First-principles data

Task: estimate the PET-OMAD-S (machine-learned potential) result for a (1 0 0)-oriented surface of Mg1 Rh1 Zr1 in #129 (13.0 Å thin film).
Answer: surface energy σ 1.8 J/m2